Simulation summary

When an unsupported 8-cation-layer ZrO2 (011) slab cleaved from the monoclinic P21/c phase (with 3 HCl taken up on each face per 38 Å² cell) is calculated with r²SCAN+rVV10 (remark: not checked against measurements; sensitive to the arrangement of H; the k-mesh can miss a band edge), the mean electron affinity χ of the two faces, referenced to the bulk conduction band minimum is 3.87 eV.